Calculated properties

EAM (force field) predicts that Au4Ag3Al (space group P4/mmm) (remark: doubtful: it relaxed to a cell whose proportions differ from the given one's by over 8%) has a B0 of 131 GPa.